KRbMg3GeP4 (P2), +2.4% uniaxial strain along [001], other dimensions held | PET-MAD-S 1.6+D3(BJ) (machine-learned potential) | energy relative to the unstrained cell 1.746 meV/atom | uniaxial stress, positive in tension 0.901 GPa